DFT results

When ZnPb$_{3}$STe$_{2}$Se [Pm] (uniaxially strained by +2.4% along [001], zero transverse strain) is calculated with DFT (PBEsol), the lowest optical phonon at the zone centre (negative if imaginary) is 31.83 cm⁻¹. We ran DFT (PBEsol) on Co$_{4}$GaSn$_{3}$ intermetallic [Pmmm] and found that its density of states within about 0.4 eV of the Fermi level is 0.659 states/eV per atom, its spin polarisation near the Fermi level is -31.87 %, its shear modulus (Hill average) is 34.27 GPa, its Young's modulus (Hill average) is 95.50 GPa, its highest zone-centre vibration of the computed cell is 237.2 cm⁻¹ and its largest spin moment on one atom is 0.730 μB. When A15 Zr3Sn [Pm-3n] is calculated with optB88-vdW, the density of states within about 0.2 eV of the Fermi level is 1.374 states/eV per atom. We ran MACE-MPA-0 (machine-learned potential) on Hf$_{6}$Nb$_{2}$CrIn$_{3}$ intermetallic [Cmmm] and found that its shear modulus (Hill average) is 38.91 GPa, its Young's modulus (Hill average) is 104.5 GPa, its highest zone-centre vibration of the computed cell is 173.2 cm⁻¹, its energy of mixing from Hf2CrIn and Hf2NbIn in the P4/mmm structure is 29.94 meV/atom, its Poisson's ratio (Hill average) is 0.343 and its longitudinal speed of sound in a polycrystal is 3.805 km/s. We ran DFT (r2SCAN) on TaTi2Ru [P4/mmm] and found that its density of states within about 0.2 eV of the Fermi level is 0.865 states/eV per atom, its mean Fermi velocity is 3.893 10⁵ m/s, its Drude plasma energy (mean over directions) is 5.062 eV, its Drude plasma energy (in the basal plane) is 5.702 eV, its Drude plasma energy (along c) is 3.441 eV and its resistivity times mean free path, ρλ (mean over directions) is 8.759 10⁻¹⁶ Ω m². We ran AM05 on Hf$_{2}$ZrTaTi$_{8}$ intermetallic [C2/m] and found that its density of states within about 0.4 eV of the Fermi level is 1.196 states/eV per atom. When LaSH [P$\bar{6}$m2] is calculated with DFT-LDA, the lowest optical phonon at the zone centre (negative if imaginary) is 213.0 cm⁻¹. We ran DFT (PBEsol) on Pt$_{4}$SeS$_{3}$ [I$\bar{4}$2m] and found that its shear modulus (Hill average) is 30.26 GPa, its Young's modulus (Hill average) is 84.70 GPa, its highest zone-centre vibration of the computed cell is 445.0 cm⁻¹ and its Poisson's ratio (Hill average) is 0.400. When TaSnZrSe$_{4}$Te$_{2}$ [Cm] is calculated with DFT (PBEsol), the formation energy is -0.7 eV/atom. When silver cadmium selenide (Ag$_{2}$CdSe$_{4}$) [I4$_{1}$/a] (at 4 GPa) is calculated with DFT (r2SCAN) (remark: doubtful: the cell's symmetry or starting geometry may have kept it from a lower structure), the density of states within about 0.4 eV of the Fermi level is 0.314 states/eV per atom. When SbRh$_{3}$ [Pm$\bar{3}$m] is calculated with BEEF-vdW, the volume is 16 Å³/atom. When Nb$_{6}$RhPt intermetallic [Pm$\bar{3}$] is calculated with DFT-LDA, the longitudinal speed of sound in a polycrystal is 5.726 km/s, the transverse speed of sound in a polycrystal is 2.894 km/s and the elastic Debye temperature is 379.9 K. We ran DFT (r2SCAN) on Na$_{2}$H$_{2}$S [C2/c] (remark: without LO-TO splitting) and found that its highest zone-center phonon is 4204 cm-1. When ZrPdCuSn [F-43m] is calculated with DFT (PBEsol), the elastic constant C44 is 64.67 GPa and the Poisson's ratio (Hill average) is 0.395. When InPtPd$_{2}$ intermetallic [P4/mmm] is calculated with PBEsol+DMFT, the largest lasting moment of a d shell in the paramagnet is 0.037 μB, the largest instantaneous moment of a d shell is 0.713 μB and the mass enhancement of the quasiparticles is 1.033. We ran PET-OMat-S (machine-learned potential) on FePtNi$_{4}$ intermetallic [P2/m] and found that its volume is 12 Å³/atom. We ran hybrid DFT (HSE06) on GaScB$_{2}$N$_{4}$ [Cmmm] and found that its computed band gap is 0.0 eV. When Be5Pt [F-43m] (-1.2% biaxial strain in the (001) plane) is calculated with AM05 (remark: doubtful: the gap is so narrow that the bands may be crossed or inverted), the computed band gap is 0.1 eV. We ran DFT (PBEsol) on gallium oxide (GaO) [Immm] (at 8 GPa) and found that its computed smallest direct gap is 2.360 eV. When strontium magnesium selenide (Sr$_{5}$MgSe$_{6}$) [C2/m] is calculated with PET-MAD-S 1.6 (machine-learned potential), the bulk modulus is 48 GPa. When VCa$_{2}$AsO$_{7}$ [Cm] (uniaxially strained by +1% along [100], zero transverse strain) is calculated with DFT (r2SCAN), the mean distance to the nearest neighbour is 1.805 Å, the shortest distance from V to its first shell of neighbours is 1.688 Å and the longest distance from V to its first shell of neighbours is 1.789 Å. We ran WC on indium aluminum arsenide (In$_{3}$AlAs$_{4}$) [P$\bar{4}$m2] (remark: doubtful: it includes the strain energy of another functional's geometry) and found that its formation energy is -0.3 eV/atom. We ran DFT-LDA on CdSc2SeTe3 [P1] (remark: without LO-TO splitting) and found that its highest zone-center phonon is 281 cm-1. When B$_{2}$NP [Pmn2$_{1}$] is calculated with HSEsol, the hole mass (harmonic mean over directions) is 0.345 m_e. When BaMg2N2 [P-3m1] is calculated with DFT (r2SCAN), the highest zone-centre vibration of the computed cell is 505.4 cm⁻¹. We ran HSE12s on yttrium iron zinc carbide (Y$_{2}$FeZnC) [P4/mmm] (uniaxially strained by +3.6% along [110], zero transverse strain) and found that its density of states within about 0.2 eV of the Fermi level is 0.411 states/eV per atom, its energy relative to the unstrained cell is 10.66 meV/atom and its uniaxial stress, positive in tension is 5.263 GPa. When Sc2HfCu [P4/mmm] is calculated with HSE12s+SOC, the elastic Debye temperature is 311.8 K. We ran DFT (r2SCAN) on MoFe$_{5}$ intermetallic [C2/m] (constrained to the MoCr$_{5}$ lattice) (remark: doubtful) and found that its lowest optical phonon at the zone centre (negative if imaginary) is 169.2 cm⁻¹. When cesium rubidium potassium hydride (CsRb$_{2}$KH$_{4}$) [P4/mmm] ((001) in-plane biaxial strain of -4.5%) is calculated with DFT (PBEsol), the energy relative to the unstrained cell is 12.23 meV/atom and the mean in-plane stress, positive in tension is -1.830 GPa. When hafnium titanium carbide (HfTi$_{5}$C$_{3}$) [P31m] is calculated with hybrid DFT (HSE06), the lowest optical phonon at the zone centre (negative if imaginary) is 171.1 cm⁻¹. When AgLuOS [Cmme] is calculated with DFT (r2SCAN), the computed band gap is 1.7 eV. We ran DFT (r2SCAN) on CoPdZn$_{10}$ intermetallic [C2/m] and found that its volume is 13 Å³/atom.